Task: estimate the r2SCAN on HSE06 geometries result for the Cu_Al defect in corundum (Al2O3) (charge +1, spin 1/2, about C1 symmetry, nucleus: O with 1 Cu at 1.86 Å and 3 Al at 1.90 to 2.05 Å, 1.86 Å from the atom with the most spin).
Answer: ¹⁷O nuclear quadrupole coupling e²Qq/h -8.56 MHz and N↑ − N↓ in the atom's Voronoi cell -0.023 electrons

Task: estimate the ωB97M-V/SMD//B3LYP-D4 with no outer waters result for aqueous [MnF(OH)(H2O)4] (octahedral, sextet).
Answer: manganese–fluorine Wiberg bond order (WBO) 0.24, Mn-OH bond order (Wiberg) 0.29, lowest Mn–H2O bond order (Wiberg) 0.11 and maximum manganese–water bond order (Wiberg) 0.12